Calculated properties

Cr2MoVN4 (No. 187) (-0.75% biaxial strain in the (0001) plane) was studied in PBEsol+DMFT, where its largest lasting moment of a d shell in the paramagnet equals 0.562 μB, its largest instantaneous moment of a d shell equals 1.956 μB and its mass enhancement of the quasiparticles equals 1.594.

Within r²SCAN, CdAlH5 (No. 71) is found to have a calculated smallest direct gap of 1.325 eV.

Within HSE, chalcopyrite CuAlSe2 (I-42d) (+1% uniaxial strain along [001], other dimensions held) is found to have a calculated band gap of 2.26 eV. Measurements on unstrained CuAlSe2 (I-42d) find a band gap of 2.6 eV.

Cu2HgGeSe2Te2 (No. 38) was studied in GGA-PBEsol, where its volume equals 25.4 Å³/atom.

Within MACE-MPA-0 (machine-learned potential), Ca2Cd4Zn3Ga (No. 115) is found to have a bulk modulus of 41 GPa.

LaYO3 (R-3) was studied in HSE, where its calculated smallest direct gap equals 5.941 eV and its hole mass (harmonic mean over directions) equals 1.441 m_e.

SnCdTe2 (No. 160) was studied in DFT-LDA, where its hole mass (harmonic mean over directions) equals 0.328 m_e.

Within PET-OMat-S (machine-learned potential), FeMn3Ni3 (No. 160) (remark: without LO-TO splitting) is found to have a highest zone-center phonon frequency of 292 cm-1.

Within r2SCAN-L, HfZrLiCuSn4 (Pmm2) is found to have a density of states within about 0.2 eV of the Fermi level of 0.479 states/eV per atom.

Sc3CoAg2 (No. 123) was studied in r²SCAN, where its net magnetic moment equals 0.09 μB/atom.

AuGaF5 (P4/n) was studied in r2SCAN-L (remark: doubtful: differences from other cells or methods may come from unequal k-meshes, smearings or other settings), where its density of states within about 0.4 eV of the Fermi level equals 0.193 states/eV per atom.

LaGe (No. 63) was studied in GGA-PBEsol, where its volume equals 26.0 Å³/atom.